{"compound": "wurtzite-type GaN with zinc substituted on 16.7% and tin on 16.7% of the cation sites", "system": "zero stress, one Ga₃₂Zn₈Sn₈N₄₈ special quasirandom structure (SQS)", "method": "r2SCAN+rVV10", "ECN(N)": 3.9, "average bond length lav of N [Å]": 1.978}
{"compound": "NaCl-type AlN with 4.17% Zn and 4.17% Hf substitution on the cation sublattice", "system": "zero stress, one Al₄₄Zn₂Hf₂N₄₈ special quasirandom structure (SQS)", "method": "r2SCAN+rVV10", "ECN(N)": 5.9, "average bond length lav of N [Å]": 2.035}